According to r²SCAN, V2 W1 (Fd-3m, No. 227) has a bulk modulus K of 250 GPa. According to MACE-MPA-0 (machine-learned potential), MnFeAs4 (P2/m) has an atomic volume of 16 Å³/atom.